First-principles data

DD-RSH-CAM predicts that Sn on Cd's site in chalcopyrite CdSnP2 (I-42d) (remark: further charges may be stable) has a transition level above valence band (+2/+1) of 1.18 eV and a transition level below conduction band (+2/+1) of 0.05 eV.
DFT-r2SCAN gives Be on Si's site next to F on C's site in 4H-SiC (P63mc) a metastable transition level above valence band (+1/0) of 1.62 eV and a metastable transition level above valence band (0/-1) of 1.52 eV.
DFT-r2SCAN predicts that the dilute limit of As doping in ordered Sn0.25Ge0.75 (P-4m2) (remark: it replaces Ge) has a heat of solution at saturation of 0.43 eV and a change of volume of 7.7 Å³ per solute atom.
DFT-r2SCAN predicts that the (110) facet of Hf6ScN8 (Fm-3m) (terminated by a half-occupied layer of Hf4N4 over ScHf2N4) has a surface energy of 2.60 J/m2.